Calculated properties

Al4P3As (Amm2) (+1.2% uniaxial strain parallel to [010]) was studied in r²SCAN, where its low-frequency dielectric constant equals 9.7.

Sc2AlGaN4 (Cm) was studied in GGA-PBEsol, where its lowest optical phonon frequency at Γ (imaginary shown as negative) equals 133.9 1/cm and its ε∞ (isotropic average) equals 8.689.

Within GGA-PBEsol, Li3GaN2 (I41/amd) is found to have a reciprocal of the direction-averaged inverse hole effective mass of 0.901 m₀.

Within GFN1-xTB (tight binding), W3MoSe7Te (Cm) (shear strain of +3.38% between the [001] and [010] directions) (remark: doubtful) is found to have a CBM effective mass of 0.68 m₀.